low-density amorphous structure of InGaZnO$_4$ at 4.75 grams per cubic centimetre, O atom (bonded to 2 In and 1 Ga; 3.94 Å from the defect) at an O vacancy (charge 0; the missing O was bonded to 3 In; nearest metals In at 1.9 Å, In at 2.0 Å, In at 3.0 Å, Zn at 3.3 Å and In at 3.6 Å); r²SCAN (remark: such values missed their lab check; a learned potential made the glass); quadrupole coupling C_Q of ¹⁷O 4.33 MHz; field-gradient asymmetry η 0.32